Zr<sub>4</sub>Te<sub>3</sub>SSe<sub>4</sub>, ultrathin sheet by PET-MAD-S 1.6 (machine-learned potential) (remark: doubtful: the cell and its end members may not have kept one structure) -> mixing energy relative to isostructural ZrSSe and ZrTeSe sheets -1.174 meV per atom